Simulation summary

## Nb4AuC2S (space group P-6m2)
r²SCAN results
resistivity from phonons at 300 K (in the basal plane): 38.92 μΩ cm
resistivity from phonons at 300 K (along c): 76.08 μΩ cm
electron-phonon coupling constant λ: 0.538
electrons' mean free path at 300 K: 4.108 nm

## Ti4RuCu (space group P4/mmm)
r²SCAN results
resistivity from phonons at 300 K (in the basal plane): 17.91 μΩ cm
resistivity from phonons at 300 K (along c): 51.11 μΩ cm
electron-phonon coupling constant λ: 0.303
electrons' mean free path at 300 K: 6.354 nm